Computed values

1. V3NbTa (space group Cm, No. 8), 9 GPa: PBEsol mean density of states in a window of roughly ±0.2 eV centred on EF 1.460 states/eV per atom
2. InGeTe2 (space group R-3m, No. 166), +1.5% isotropic strain within the (0001) plane: PBEsol mean atomic volume 27.7 A^3/atom
3. SnPbNa2Cl6 (space group R3, No. 146): PET-MAD-S 1.6 (machine-learned potential) mean atomic volume 28.7 A^3/atom
4. TlTi2 (space group I4/mmm, No. 139): PBEsol calculated energy band gap 0.00 eV
5. fluorine (space group P21/c, No. 14): LDA lowest q = 0 optical phonon frequency ν_opt (minus sign if imaginary) 108.2 cm-1
6. ordered Si0.25Ge0.75 (space group R3m, No. 160), +1.5% isotropic strain within the (0001) plane: MACE-MPA-0 (machine-learned potential) energy relative to the unstrained structure 5.080 meV per atom, mean biaxial stress (tension positive) 2.332 GPa
7. NaScTe2 (space group P-3m1, No. 164): PBEsol lowest q = 0 optical phonon frequency ν_opt (minus sign if imaginary) 92.90 cm-1
8. CuRh (space group P4/nmm, No. 129): PBEsol elastic Debye temperature θD 416.7 K
9. CdMg3S2Te2 (space group Pm), +1.5% biaxial strain in the (001) plane, other dimensions held: PBEsol (remark: without LO-TO splitting) highest phonon wavenumber at q = 0 (without LO–TO splitting) 334 cm-1
10. Mn2PdNiLa2Ge4 (space group C222, No. 21): LDA net magnetization 0.64 μB per atom
11. hexagonal lithium phosphide, 3 GPa: HSE06@PBE calculated Eg^dir 2.883 eV
12. HfTa3Rh4 (space group Cm), +0.8% biaxial strain in the (001) plane: PBEsol calculated energy band gap 0.00 eV
13. KIF2 (space group P63/mmc, No. 194): HSE06 (remark: without LO-TO splitting) highest phonon wavenumber at q = 0 (without LO–TO splitting) 476 cm-1
14. MgLiH3 (space group R3c, No. 161), +0.75% shear deformation between [11-20] and [1-100]: HSE06 calculated Eg^dir 5.446 eV
15. SiO2 (space group P6322), +3.38% shear strain between [11-20] and [1-100]: GW (G₀W₀@HSE06) calculated energy band gap 9.19 eV; vs experimental value: unstrained SiO2 (phase not stated): band gap = 9.0 eV (indirect)
16. InLaSeS (space group Pm, No. 6), using the LaAlSeS cell parameters: PBEsol (remark: without LO-TO splitting) highest phonon wavenumber at q = 0 (without LO–TO splitting) 231 cm-1
17. NiAs-type aluminum arsenide, uniaxial [0001] strain of +2%: SCAN mean density of states in a window of roughly ±0.2 eV centred on EF 0.193 states/eV per atom, mean carrier speed at the Fermi energy 6.589 10⁵ m/s, axial stress under uniaxial loading (tensile positive) 2.587 GPa
18. Nb3Si2 (space group P4/mbm, No. 127): rMS-RPBEl mean density of states in a window of roughly ±0.2 eV centred on EF 0.632 states/eV per atom
19. Cu2AgBr4 (space group I-4, No. 82): LDA mean density of states in a window of roughly ±0.2 eV centred on EF 0.958 states/eV per atom
20. barium orthovanadate (space group R-3m, No. 166), uniaxial strain ∥ [1-100]: +1.5%, transverse dimensions constant: PBEsol (remark: without LO-TO splitting) highest phonon wavenumber at q = 0 (without LO–TO splitting) 858 cm-1
21. Rh2SrSiAs (space group I4mm, No. 107): r²SCAN+rVV10 mean atomic volume 18.2 A^3/atom
22. Ca2RbCl5 (space group Immm, No. 71), 3 GPa: LDA mean atomic volume 23.2 A^3/atom
23. AlZnPdRh (space group P4mm, No. 99), uniaxial [110] strain of -1.5%: PBEsol (remark: without LO-TO splitting) highest phonon wavenumber at q = 0 (without LO–TO splitting) 335 cm-1
24. Ag4Cu3AuSb4 (space group I-42m): TPSS (remark: doubtful: it includes the strain energy of another functional's geometry) ΔHf 0.05 eV atom⁻¹